DFT results

| crystal | symmetry | method | λ |
|---|---|---|---|
| rock-salt YSe | Fm-3m | linear response in r2SCAN | 0.96 |
| In3HfO6 | R-3 | linear response in r2SCAN | 0.68 |
| Ba3Ga2Ge2 | Immm | linear response in r2SCAN | 0.378 |
| Pd3S4 | Fd-3m | linear response in r2SCAN | 0.21 |